Computed values

formula & space group & system & functional & remark & result \\
\hline
BiInSb6Te12 & P1 & - & rVV10 & - & calculated gap between filled and empty levels 0.133 eV \\
trigonal FeCo$_3$Ni$_8$ & P$\bar{3}$1m, No. 162 & copper incorporated on the nickel sublattice (next to 3 Fe and 9 Ni), 1 in 24 & DFT (r2SCAN) & - & density of states within about 0.4 eV of the Fermi level 0.916 states/eV per atom; spin polarisation near the Fermi level -66.90 %; net spin moment of the cell 41.19 μB; largest spin moment on one atom 3.110 μB \\
monoclinic AsP & P2$_1$/m, No. 11 & - & rVV10 & - & lattice constant a 4.443 Å; lattice constant b 3.490 Å; lattice constant c 6.094 Å \\
(001)-oriented tetragonal Mn$_2$Co surface & I4$_1$/amd, No. 141 & 5.2 Å film & HISS & not the ground state & net magnetic moment 2.88 μB per atom \\